Simulation summary

Calculations on an O atom (neighbours In at 2.03 Å (which has 6 O), In at 2.04 Å (5 O), In at 2.07 Å (5 O); 2.66 Å from the defect) at interstitial H (charge -1; as H on metal; nearest metals In at 1.8 Å, In at 2.1 Å, Zn at 2.9 Å, In at 3.4 Å and In at 3.5 Å) in amorphous InGaZnO$_{4}$ with a low mass density of 5.53 g cm⁻³ with HSE06 ΔSCF on r2SCAN geometries (remark: not checked against measurements; a learned potential made the glass; usually not the lowest form at this charge; without the cell's charged background, about 0.2 eV higher per unit of positive charge) yield an O 1s XPS binding energy shift vs. the mean over O atoms in the defect-free film of -0.96 eV.